At the r²SCAN+rVV10 level, a surface O atom (bonded to 2 Hf, and to Hf of the adsorbate; 0.5 Å below the adsorbate-free surface's top heavy atom; one of 3 alike) beside the adsorbed product of the step O-H* + O-HfCl3* → (O)2HfCl2* + HCl (earlier: HfCl4 binds at O-H and loses Cl as HCl) on hydroxylated (001) face of monoclinic-phase HfO2 bearing 7.6 bridging OH groups per square nanometer (surface concentration Γ = 0.95 nm⁻²) (remark: the product may have lower forms) shows a shortest bond length O-Hf of 2.12 Å, a longest bond length O-Hf of 2.17 Å and a bond length O-Hf (to the adsorbate) of 2.01 Å.